DFT results

[vdW-DF-C09] La₃YP₄ (lanthanum yttrium phosphide) (#221) (remark: doubtful: it includes the strain energy of another functional's geometry): energy of mixing from LaP and YP in the Fm-3m structure = 36.89 meV/atom